rutile TiO2 with 4 Ce for Ti in 8 formula units, one quasi-random cell, stress-free, space group P1, the ideal rutile cell's axes a ≤ b, single domain at 0 K and fixed strain; PBEsol (remark: the same calculation in r2SCAN+rVV10 missed its lab check; the rutile cell is partly reconstructed; the cell is polar, so this may be a frozen ferroelectric's response; undoped rutile TiO2 comes out much too soft); permittivity between fields of ±1 MV/cm (along c): 40.5; polarization induced by 1 MV/cm (along c, in the stiffer sense): 3.46 μC/cm²; energy density stored at 1 MV/cm (along c, in the stiffer sense): 1.72 J/cm³; polarization induced by 1 MV/cm (along c, in the softer sense): 3.54 μC/cm²; energy density stored at 1 MV/cm (along c, in the softer sense): 1.77 J/cm³
bare C54-TiSi2(001), surface Ti atom (bonded to 7 Si, and to N of the adsorbate; level with the adsorbate-free surface's top heavy atom) beside intact adsorbed aniline, coverage 0.64 per nm²; r²SCAN on r²SCAN+rVV10 geometries (remark: the thin slab distorts; the surface is metastable, as it has a lower form; a bond of the surface opens); Bader charge of Ti (ground state): 1.31 e; Bader charge of Ti (with the core hole, counting its charge): 0.91 e